DFT results

We ran LAK on r²SCAN geometries on an O atom (neighbours Ga at 1.83 Å (which has 4 O), Ga at 1.92 Å (3 O), In at 2.18 Å (6 O); 3.03 Å from the defect) at an O vacancy holding one H (charge -1; as H on metal; the missing O was bonded to 2 Ga and 1 Zn; nearest metals Ga at 1.6 Å, Zn at 1.6 Å, Ga at 1.9 Å, Zn at 3.6 Å and Ga at 3.8 Å) in amorphous InGaZnO4 (remark: such values missed their lab check; a learned potential made the glass; metals trap two of the electrons, and in HSE06 such forms are almost never as stable as charge +1; includes a lasting rearrangement of the glass) and found that its C_Q (e²qQ/h) of ¹⁷O is 5.92 MHz and its EFG tensor asymmetry is 0.16.